Computed values

crystal  case  functional  remark  work function Φ [eV]
TiGePTe2  sheet, +2% biaxial strain in its plane  PBEsol+SOC  doubtful  5.05